DFT results

| Compound | Space group | System | Method | Specific surface energy [J/m^2] |
|---|---|---|---|---|
| orthorhombic PaZr2 | Cmcm | (061) surface plane | r2SCAN+rVV10 | 1.91 |